Computed values

Sr2AlTaO6 [P4/mmm], +1% biaxial strain in the (001) plane / DFT-r2SCAN (remark: doubtful) / orientationally averaged effective hole mass (harmonic average) 1.283 m_e
F2LuSe2Y [R-3m] / r²SCAN+D3(BJ) / orientationally averaged effective hole mass (harmonic average) 0.433 m_e
ScSb3Se3Te3 [Cm] / optB88-vdW (remark: doubtful) / orientationally averaged effective hole mass (harmonic average) 0.329 m_e
BaTiO3 (barium titanium oxide) [C222_1], +2.4% equibiaxial strain in (001) / DFT-PBEsol / orientationally averaged effective hole mass (harmonic average) 1.727 m_e / mean biaxial stress (tension positive) 6.052 GPa
GeHf2O8Si [I-4] / DFT-PBEsol (remark: doubtful) / orientationally averaged effective hole mass (harmonic average) 1.453 m_e
Br4MoN2Si [Amm2] / rev-vdW-DF2 / orientationally averaged effective hole mass (harmonic average) 0.992 m_e
Rb2K2Se3S3 [Cm] / PBE+D3(BJ) / orientationally averaged effective hole mass (harmonic average) 1.919 m_e
B2NP [C2/m] / DFT-r2SCAN / orientationally averaged effective hole mass (harmonic average) 0.549 m_e
GaAlB2N4 [P-6m2] / rev-vdW-DF2 / orientationally averaged effective hole mass (harmonic average) 0.541 m_e
gallium aluminum nitride (Ga4Al3N7) [R3m] / mBJ / orientationally averaged effective hole mass (harmonic average) 0.778 m_e
indium gallium nitride (InGa5N6) [P31m] / DFT-PBEsol / orientationally averaged effective hole mass (harmonic average) 0.371 m_e
ZnCr2O4 (zinc chromite) [I4_1/amd] / DFT-PBE / orientationally averaged effective hole mass (harmonic average) 2.453 m_e / maximum spin magnetic moment on a single atom 2.743 μ_B
indium gallium aluminum arsenide (InGa2AlAs4) [Pm] / PBE+D3 / orientationally averaged effective hole mass (harmonic average) 0.077 m_e
lanthanum scandium aluminum oxide (La2ScAlO6) [P4/mmm], P = 4.5 GPa / optB86b-vdW / orientationally averaged effective hole mass (harmonic average) 0.756 m_e
S3Se5Sn4 [Cm], +1% equibiaxial strain in (010) / DFT-PBEsol (remark: doubtful: the gap is so narrow that the bands may be inverted) / orientationally averaged effective hole mass (harmonic average) 0.517 m_e
MgBeSe2 [R-3m] / LDA (VWN) / orientationally averaged effective hole mass (harmonic average) 0.416 m_e
magnesium cadmium selenide (MgCdSe2) [P3m1] / DFT-r2SCAN / orientationally averaged effective hole mass (harmonic average) 0.432 m_e
rubidium sodium lead chloride (RbNaPb2Cl6) [P4/mmm], P = 6 GPa / DFT (LDA) / orientationally averaged effective hole mass (harmonic average) 0.497 m_e
O13Pb4Sb2Zr2 [Imm2], -3.6% strain along the [100] axis, no transverse cell relaxation / DFT-PBEsol (remark: doubtful) / orientationally averaged effective hole mass (harmonic average) 0.869 m_e
rhombohedral yttrium oxide fluoride, +2.4% equibiaxial strain in (0001) / DFT-PBEsol / orientationally averaged effective hole mass (harmonic average) 2.430 m_e / mean biaxial stress (tension positive) 5.529 GPa
potassium scandium tin oxide (KScSn2O6) [Amm2], at the lattice parameters of KScTi2O6 / DFT-PBEsol / orientationally averaged effective hole mass (harmonic average) 1.537 m_e
CdTe (cadmium(II) telluride), P = 4 GPa / DFT-PBEsol / orientationally averaged effective hole mass (harmonic average) 0.157 m_e; vs expt.: CdTe (F-43m) at ambient pressure: hole mass 0.63 m_e
lead silicide (PbSi9) [I-4], +1.8% [110]/[001] shear strain / DFT-r2SCAN / orientationally averaged effective hole mass (harmonic average) 0.208 m_e / strain energy 1.593 meV atom⁻¹ / stress in shear 1.314 GPa
gallium scandium nitride (GaSc3N4) [P-43m] / AM05 / orientationally averaged effective hole mass (harmonic average) 2.357 m_e
Bi3GeSbTe7 [P3m1] / rev-vdW-DF2 / orientationally averaged effective hole mass (harmonic average) 0.071 m_e
demicheleite-(Br) (bismuth thiobromide), +2.4% strain along the [001] axis, no transverse cell relaxation / PBE+D3(BJ) (remark: doubtful) / orientationally averaged effective hole mass (harmonic average) 1.087 m_e
Ga2In2SSe3 [P3m1], +2% equibiaxial strain in (0001) / PBE+D3(BJ) (remark: doubtful: the gap is so narrow that the bands may be inverted) / orientationally averaged effective hole mass (harmonic average) 0.271 m_e
MgZnO2 [Pm], -2.25% biaxial strain in the (001) plane, other dimensions held / DFT-PBE / orientationally averaged effective hole mass (harmonic average) 1.125 m_e / strain energy 11.48 meV atom⁻¹ / mean biaxial stress (tension positive) -6.632 GPa
CdZn2Te3 [C2221], +2.25% biaxial strain in the (100) plane, other dimensions held / revPBE+D3 / orientationally averaged effective hole mass (harmonic average) 0.199 m_e / strain energy 8.765 meV atom⁻¹ / mean biaxial stress (tension positive) 1.858 GPa
rubidium gold selenide (RbAuSe) [Cmcm] / PW91 / orientationally averaged effective hole mass (harmonic average) 0.857 m_e
La2Y2Sc2O9 [P3m1], on the lattice of La2Y2Lu2O9 / DFT (LDA) (remark: doubtful) / orientationally averaged effective hole mass (harmonic average) 5.244 m_e
Cu3NbS2Se2 [Cmm2], -0.5% equibiaxial strain in (001) / DFT (LDA) / orientationally averaged effective hole mass (harmonic average) 0.637 m_e